| Crystal | Symmetry | Theory | Remark | mh* (harmonic average over directions) [m_e] |
|---|---|---|---|---|
| As2SiMoO8 | Pm | RPBE | doubtful | 2.268 |